Calculated properties

hexagonal Sr<sub>3</sub>(BO<sub>3</sub>)As [P6<sub>3</sub>/mmc, hexagonal]
functional: r2SCAN+rVV10
calculated band gap: 2.45 eV

orthorhombic HfAsS [Immm, orthorhombic]
functional: r2SCAN+rVV10
formation energy: -1.38 eV/atom

tetragonal Bi<sub>3</sub>O<sub>2</sub>Se<sub>3</sub> [I4/mmm, tetragonal], C<sub>i</sub> defect
functional: a hydrogen-like model (on r2SCAN+rVV10's band mass)
remark: a hydrogen-like estimate
defect's donor level, below the conduction-band bottom: 0.00 eV

triclinic Ti<sub>7</sub>Nb<sub>8</sub>C<sub>16</sub>Bi [P-1, triclinic]
functional: PBEsol
volume: 10.9 Å³/atom

La9Rh20Si20 [P4/m], no spin
functional: r²SCAN
density: 7.36 g/cm³
cohesive energy: 5.92 eV/atom
states at Fermi level: 0.441 per eV per atom

orthorhombic Sr<sub>2</sub>NiGe<sub>3</sub>(010) surface [Fmmm, orthorhombic]
functional: RPBE
remark: on (010), next to Ge, Ni and Sr
barrier to splitting gaseous N2 in RPBE: 2.63 eV
barrier to splitting adsorbed N2 in RPBE: 2.94 eV
transition-state energy for splitting N2 in RPBE: 2.626 eV
energy of N2's fragments side by side in RPBE: 1.36 eV

hexagonal Ti<sub>2</sub>Ge [P6<sub>3</sub>/mmc, hexagonal]
functional: r2SCAN+rVV10
volume: 15.5 Å³/atom

calcium-ferrite-type CaGa<sub>2</sub>O<sub>4</sub> [Pnma, orthorhombic]
functional: the study of doping limits (r2SCAN, against HSE06's band edges)
p-type doping limit above the valence-band top: 1.24 eV
n-type doping limit below the conduction-band bottom: 1.16 eV

orthorhombic ScW<sub>12</sub>Mo<sub>11</sub>O<sub>48</sub> [Cmmm, orthorhombic]
functional: r2SCAN+U
bulk modulus: 232 GPa

Cu13Ge2 [P-1], (11-2) surface
functional: r²SCAN
surface energy: 1.31 J/m2

211 MAX phase Nb<sub>2</sub>AlC
functional: r2SCAN+rVV10
volume: 14.5 Å³/atom

cubic Sr<sub>6</sub>NbO<sub>8</sub> [Fm-3m, cubic]
functional: HSE06
largest atomic moment: 0.45 μB
magnetisation: 0.00 T
lead of parallel spins over the best other order: -4 meV per magnetic atom

trigonal SrBi<sub>2</sub>O<sub>6</sub> [P-31m, trigonal]
functional: an optimally tuned hybrid with spin-orbit coupling
calculated band gap: 3.28 eV
experimental value: optical gap = 2.0 eV (diffuse reflectance)

monoclinic Ag<sub>8</sub>Bi<sub>7</sub>OsF<sub>32</sub> [C2/m, monoclinic]
functional: r2SCAN0
net magnetic moment: 0.02 μB/atom

hexagonal Ti<sub>4</sub>N<sub>3</sub> [P6<sub>3</sub>mc, hexagonal]
functional: r2SCAN+rVV10
remark: the magnetic order is undecided
net magnetic moment: 0.10 μB/atom

ScZrOs2 [Fm-3m]
functional: r²SCAN
bulk modulus: 202 GPa